Computed values

With DFT (r2SCAN), we obtain for stishovite (silicon dioxide) (remark: doubtful: it includes the strain energy of another functional's geometry) an E − E(C2/c) of 136.2 meV atom⁻¹.

With MS2, we obtain for diantimony tetroxide in Fm-3m, #225 (remark: doubtful: it includes the strain energy of another functional's geometry) an E − E(C2/c) of 431.0 meV atom⁻¹.